Computed values

crystal, space group, functional, mean interatomic distance between niobium and its 14 nearest neighbouring atoms [Å], mean interatomic distance between tantalum and its 14 nearest neighbouring atoms [Å]
Hf6TaNbAl4, C2/m, r2SCAN, 3.070, 3.069